Computed values

At the PBEsol ΔSCF on r2SCAN+rVV10 geometries level, a Cl atom (bonded to Cl, and to Hf of the surface) of intact adsorbed Cl2 on clean (-111)-oriented monoclinic HfO2 surface (coverage 0.76 per nm²) (remark: not checked against measurements; at best metastable, as a reacted form is lower; less sure, as electrons probably drifted into a level that the hole pulls down) shows a ΔBE(Cl 2p3/2) vs. Cl bonded to Cl in Cl2(g) of -1.61 eV.